Calculated properties

When VRu$_{2}$Rh$_{5}$ (space group Fmm2, No. 42) is calculated with r²SCAN, the average QTAIM atomic volume of V is 9.1 Å3, the average QTAIM atomic volume of Ru is 13.8 Å3 and the average QTAIM atomic volume of Rh is 14.3 Å3.
When WMo$_{2}$O$_{6}$ (space group P4$_{2}$/mnm, No. 136) is calculated with r²SCAN+U, the average QTAIM atomic volume of W is 8.6 Å3, the average QTAIM atomic volume of Mo is 12.3 Å3 and the average QTAIM atomic volume of O is 12.3 Å3.